{"compound": "HfZrO₄", "space_group": "P1̄", "system": "point defect Pb_Zr, alloy with an ordered atomic arrangement", "method": "DD-RSH-CAM", "remark": "this charge state isn't settled", "Pb–O nearest-neighbour bond length for charge +2 [Å]": 2.07, "off-center displacement of Pb (charge state +2) [Å]": 0.23, "Pb–O nearest-neighbour bond length for charge 0 [Å]": 2.09, "off-center displacement of Pb (charge state 0) [Å]": 0.04, "Pb–O nearest-neighbour bond length for charge -2 [Å]": 2.24, "off-center displacement of Pb (charge state -2) [Å]": 0.12}